First-principles data

* Rb4PtGe4 (space group I-4): DFT-PBE net magnetic moment 0.00 μB per atom
* BaOs4B4 (space group P42/n): DFT (r2SCAN) net magnetic moment 0.00 μB per atom
* LaThTaO6 (space group C2): DFT (r2SCAN) net magnetic moment 0.00 μB per atom
* Sr3Au (space group R-3): DFT (r2SCAN) net magnetic moment 0.09 μB per atom